Simulation summary

Crystal, Case, Functional, Remark, Result
gas-phase reaction AlMe2(NiPr2) → AlMe2 + NiPr2, -, PBE0-D3(BJ), not checked against measurements, "bond dissociation enthalpy, ΔH_298 366.1 kJ mol⁻¹; entropy change of the reaction at 298 K and 1 bar 194 J/(mol K)"
gas-phase reaction GeCl4 → GeCl3 + Cl, -, ωB97M(2)//PBE0-D3(BJ), -, "bond dissociation enthalpy, ΔH_298 374.8 kJ mol⁻¹"
gas-phase reaction SiH3(hmds) → SiH3 + hmds, hmds: bis(trimethylsilyl)amido, ωB97M(2)//PBE0-D3(BJ), not checked against measurements, "bond dissociation enthalpy, ΔH_298 455.3 kJ mol⁻¹"
gas-phase reaction Hf(OMe)3(OtBu) → Hf(OMe)2(OtBu) + OMe, -, ωB97M-V//PBE0-D3(BJ), not checked against measurements, "bond dissociation enthalpy, ΔH_298 483.5 kJ mol⁻¹; Gibbs free energy of reaction at 298 K and 1 bar 426 kJ mol⁻¹; Gibbs free energy of reaction at 500 K and 1 bar 384 kJ mol⁻¹; Gibbs free energy of reaction at 700 K and 1 bar 342 kJ mol⁻¹"
gas-phase reaction GePhCl3 → GeCl3 + Ph, -, r2SCAN-D4//PBE0-D3(BJ), not checked against measurements, "bond dissociation enthalpy, ΔH_298 330.8 kJ mol⁻¹"
the gas-phase reaction WCl5Br → WCl5 + Br, -, r2SCAN-D4//PBE0-D3(BJ), spin-orbit coupling is treated only roughly, "bond dissociation enthalpy, ΔH_298 174.7 kJ mol⁻¹"
gas-phase reaction Ga(dmp)3 → Ga(dmp)2 + dmp, dmp: 3-dimethylaminopropyl, ωB97M(2)//PBE0-D3(BJ), not checked against measurements, "bond dissociation enthalpy, ΔH_298 317.7 kJ mol⁻¹"
gas-phase reaction VO(OMe)3 → VO(OMe)2 + OMe, -, ωB97M-V//PBE0-D3(BJ) in PySCF, "not checked against measurements; unsure, as CCSD(T) disagrees", "bond dissociation enthalpy, ΔH_298 325.0 kJ mol⁻¹"
gas-phase reaction CuCp → Cu + Cp, -, ωB97M-V//PBE0-D3(BJ) in PySCF, not checked against measurements, "bond dissociation enthalpy, ΔH_298 238.1 kJ mol⁻¹"
the gas-phase reaction ZrCpMe3 → ZrCpMe2 + Me, -, r2SCAN-D4//PBE0-D3(BJ), not checked against measurements, "bond dissociation enthalpy, ΔH_298 282.9 kJ mol⁻¹"
the gas-phase reaction BH2F → BH2 + F, -, PBE0-D3(BJ), not checked against measurements, "bond dissociation enthalpy, ΔH_298 691.9 kJ mol⁻¹; entropy change of the reaction at 298 K and 1 bar 130 J/(mol K)"
the gas-phase reaction WO2Me2 → WO2Me + Me, -, CCSD(T)//PBE0-D3(BJ), -, "bond dissociation enthalpy, ΔH_298 338.9 kJ mol⁻¹"
the gas-phase reaction BH2Me → BH2 + Me, -, ωB97M(2)//PBE0-D3(BJ), not checked against measurements, "bond dissociation enthalpy, ΔH_298 446.3 kJ mol⁻¹"
gas-phase reaction MnF → Mn + F, -, ωB97M(2)//PBE0-D3(BJ), -, "bond dissociation enthalpy, ΔH_298 450.2 kJ mol⁻¹"
gas-phase reaction PH2(NHtBu) → PH2 + NHtBu, -, ωB97M(2)//PBE0-D3(BJ), not checked against measurements, "bond dissociation enthalpy, ΔH_298 308.3 kJ mol⁻¹"
gas-phase reaction InMeCl2 → InMeCl + Cl, -, r2SCAN-D4//PBE0-D3(BJ), not checked against measurements, "bond dissociation enthalpy, ΔH_298 378.6 kJ mol⁻¹"
gas-phase reaction GeCl3(OiPr) → GeCl3 + OiPr, -, PBE0-D3(BJ), not checked against measurements, "bond dissociation enthalpy, ΔH_298 342.0 kJ mol⁻¹; entropy change of the reaction at 298 K and 1 bar 187 J/(mol K)"
gas-phase reaction HfCl4 → HfCl3 + Cl, -, r2SCAN-D4//PBE0-D3(BJ), not checked against measurements, "bond dissociation enthalpy, ΔH_298 505.4 kJ mol⁻¹"
the gas-phase reaction ZrCl3(OEt) → ZrCl3 + OEt, -, ωB97M(2)//PBE0-D3(BJ), not checked against measurements, "bond dissociation enthalpy, ΔH_298 491.1 kJ mol⁻¹"
gas-phase reaction La(dmap)3 → La(dmap)2 + dmap, dmap: 1-dimethylamino-2-propoxo, r2SCAN-D4//PBE0-D3(BJ), not checked against measurements; the functionals disagree widely, "bond dissociation enthalpy, ΔH_298 469.8 kJ mol⁻¹"
gas-phase reaction SiCl3(Me-amd) → SiCl3 + Me-amd, "Me-amd: N,N'-dimethylacetamidinato", ωB97M(2)//PBE0-D3(BJ), not checked against measurements, "bond dissociation enthalpy, ΔH_298 432.7 kJ mol⁻¹"
gas-phase reaction Si2Cl6 → Si(SiCl3)Cl2 + Cl, -, CCSD(T)//PBE0-D3(BJ), -, "bond dissociation enthalpy, ΔH_298 444.2 kJ mol⁻¹"
gas-phase reaction Bi(OSiMe3)3 → Bi(OSiMe3)2 + OSiMe3, -, CCSD(T)//PBE0-D3(BJ), not checked against measurements, "bond dissociation enthalpy, ΔH_298 362.7 kJ mol⁻¹"
gas-phase reaction Cu(mmp)2 → Cu(mmp) + mmp, mmp: 1-methoxy-2-methyl-2-propoxo, ωB97M(2)//PBE0-D3(BJ), not checked against measurements, "bond dissociation enthalpy, ΔH_298 319.4 kJ mol⁻¹"
gas-phase reaction TeMe(iBu) → TeMe + iBu, -, ωB97M(2)//PBE0-D3(BJ), spin-orbit coupling is treated only roughly, "bond dissociation enthalpy, ΔH_298 223.0 kJ mol⁻¹"
gas-phase reaction BiF2 → BiF + F, -, PBE0-D3(BJ), not checked against measurements; spin-orbit coupling is treated only roughly, "bond dissociation enthalpy, ΔH_298 355.9 kJ mol⁻¹; entropy change of the reaction at 298 K and 1 bar 106 J/(mol K)"
gas-phase reaction BCl(NMe2)2 → BCl(NMe2) + NMe2, -, ωB97M-V//PBE0-D3(BJ), not checked against measurements, "bond dissociation enthalpy, ΔH_298 472.3 kJ mol⁻¹; Gibbs free energy of reaction at 298 K and 1 bar 412 kJ mol⁻¹; Gibbs free energy of reaction at 500 K and 1 bar 371 kJ mol⁻¹; Gibbs free energy of reaction at 700 K and 1 bar 331 kJ mol⁻¹"
the gas-phase reaction SnH3(NH2) → SnH2(NH2) + H, -, r2SCAN-D4//PBE0-D3(BJ), -, "bond dissociation enthalpy, ΔH_298 288.4 kJ mol⁻¹"
the gas-phase reaction SnMe3(Me-amd) → SnMe2(Me-amd) + Me, "Me-amd: N,N'-dimethylacetamidinato", r2SCAN-D4//PBE0-D3(BJ), -, "bond dissociation enthalpy, ΔH_298 254.5 kJ mol⁻¹"
gas-phase reaction Mo(CO)5(py) → Mo(CO)4(py) + CO, py: pyridine, CCSD(T)//PBE0-D3(BJ), -, "bond dissociation enthalpy, ΔH_298 145.8 kJ mol⁻¹"
gas-phase reaction Zn(acac)2(CO) → Zn(acac)2 + CO, acac: acetylacetonato, ωB97M-V//PBE0-D3(BJ), not checked against measurements; a ligand is only loosely held, "bond dissociation enthalpy, ΔH_298 7.7 kJ mol⁻¹; Gibbs free energy of reaction at 298 K and 1 bar -20 kJ mol⁻¹; Gibbs free energy of reaction at 500 K and 1 bar -42 kJ mol⁻¹; Gibbs free energy of reaction at 700 K and 1 bar -64 kJ mol⁻¹"
the gas-phase reaction SbCl2Br → SbCl2 + Br, -, CCSD(T)//PBE0-D3(BJ), -, "bond dissociation enthalpy, ΔH_298 268.5 kJ mol⁻¹"